First-principles data

## α-cristobalite SiO2(101) with 4.9 single silanols per nm², reaction O-Co(C5H5)* + N2H4 → O-Co(NHNH2)* + CpH (co-reactant's ligand exchange; following O-H* + CoCp2 → O-Co(C5H5)* + CpH; the grafted Co is bonded to one O and one OH of the surface), 1.63 nm² cell
transition-state theory on r2SCAN+rVV10 results
remark: this method missed its lab check on barriers; a lower path may exist; a spin crossing wasn't calculated; the products lie above the transition state; the reference surface isn't in its lowest form
log10 k (s⁻¹) for barrier crossing from the adsorbed state, 100 °C: -6.0
log10 k (s⁻¹) for barrier crossing from the adsorbed state, 200 °C: -2.0
log10 k (s⁻¹) for barrier crossing from the adsorbed state, 300 °C: 0.6
log10 k (s⁻¹) for barrier crossing from the adsorbed state, 400 °C: 2.4

## fluorinated bixbyite Y2O3(111) (F: 9.3 nm⁻²), etch step *YF3 + *O + HF(g) + H2O(g) → *YF3-F + *O-H + H2O(g) (HF splitting its H-F bond over YF3 and O, with H2O as the proton's relay), 1.94 nm² cell
transition-state theory on r2SCAN+rVV10 results
remark: not checked against measurements; the products lie above the transition state; the surface has many forms, and lower ones may exist
log₁₀ of the surface reaction rate constant k (s⁻¹) from the adsorbed state at 25 °C: -1.3
log₁₀ of the surface reaction rate constant k (s⁻¹) from the adsorbed state at 250 °C: 4.5
log₁₀ of the surface reaction rate constant k (s⁻¹) from the adsorbed state at 600 °C: 7.7

## otherwise clean silicon (001)-(2×1) surface whose top atomic layer is germanium, reaction SiHCl2* → SiCl2* + H* (decomposition of an adsorbed fragment; the group's H moves to a surface Ge atom that is two bonds from its site) at the two atoms of one dimer (Ge-SiHCl2 and Ge-H), 2.36 nm² cell
transition-state theory on r2SCAN+rVV10 results
remark: this method missed its lab check on barriers; a bare dimer is flat rather than buckled in some state; a lower path may exist; a spin crossing wasn't calculated; its electronic state is in doubt; the reference surface relaxed to a lower form
log k (base 10, s⁻¹), 400 °C: 4.5
log k (base 10, s⁻¹), 600 °C: 6.5
log k (base 10, s⁻¹), 800 °C: 7.8
log k (base 10, s⁻¹), 1000 °C: 8.7

## clean (11-20)-oriented InN surface, reaction Ga(CH3)3(g) → Ga(CH3)2* + CH3* (dissociative adsorption; Ga(CH3)2 goes to the N atom and CH3 to the In atom) at two bonded surface atoms (bare In and bare N), 1.40 nm² cell
transition-state theory on r2SCAN+rVV10 results
remark: this method missed its lab check on barriers; a barrierless path may exist
log10 k (s⁻¹) for barrier crossing from the adsorbed state, 400 °C: 12.0
log10 k (s⁻¹) for barrier crossing from the adsorbed state, 550 °C: 12.2
log10 k (s⁻¹) for barrier crossing from the adsorbed state, 700 °C: 12.4

## GaN(0001) with 75% of the surface Ga atoms terminated by NH2 and 25% by NH3, etch step *Ga + *NH2 + HF(g) + H2O(g) → *Ga-F + H2O(g) + NH3(g) (HF turning NH2 into NH3, with H2O as the proton's relay), 1.05 nm² cell
transition-state theory on ωB97M-V//r2SCAN+rVV10 results
remark: not checked against measurements; the polar slab has an unscreened field
lg(k/s⁻¹) at 25 °C, reactant state an intermediate: -10.6
lg(k/s⁻¹) at 250 °C, reactant state an intermediate: -0.2
lg(k/s⁻¹) at 600 °C, reactant state an intermediate: 5.3

## (2×1) reconstruction of clean Si(001), reaction GeH3C4H9(g) → GeH2C4H9* + H* (dissociative adsorption) at neighbouring atoms of two dimers in one row (bare Si and bare Si), 2.36 nm² cell
transition-state theory on HSE06-D3(BJ)//r2SCAN+rVV10 results
remark: r2SCAN+rVV10 missed its lab check on barriers; a state with two lone dangling bonds may have a lower, spin-polarized form
log10 k for the surface reaction of the adsorbed reactant (k in s⁻¹, 400 °C): 9.1
log10 k for the surface reaction of the adsorbed reactant (k in s⁻¹, 600 °C): 9.9
log10 k for the surface reaction of the adsorbed reactant (k in s⁻¹, 800 °C): 10.4
log10 k for the surface reaction of the adsorbed reactant (k in s⁻¹, 1000 °C): 10.7

## hydroxylated monoclinic HfO2(-111), with 2.3 terminal OH and 2.3 bridging OH per nm², reaction O-H* + V(NMe2)4 → O-V(NMe2)3* + HNMe2 (first ligand exchange), 1.31 nm² cell
transition-state theory on rev-vdW-DF2//r2SCAN+rVV10 results
remark: r2SCAN+rVV10 missed its lab check on barriers; a lower path may exist
log10 k (s⁻¹) for barrier crossing from the adsorbed state, 100 °C: 10.0
log10 k (s⁻¹) for barrier crossing from the adsorbed state, 200 °C: 10.6
log10 k (s⁻¹) for barrier crossing from the adsorbed state, 300 °C: 10.9
log10 k (s⁻¹) for barrier crossing from the adsorbed state, 400 °C: 11.2

## clean Ge(100)-p(2×2) with buckled dimers, reaction WF5* → WF4* + F* (further dissociation; following WF6 → WF5* + F*; the grafted W is bonded to one Ge of the surface), 1.28 nm² cell
transition-state theory on RPBE//r2SCAN+rVV10 results
remark: not checked against measurements
log k (base 10, s⁻¹), 100 °C: 3.8
log k (base 10, s⁻¹), 200 °C: 5.7
log k (base 10, s⁻¹), 300 °C: 6.9
log k (base 10, s⁻¹), 400 °C: 7.7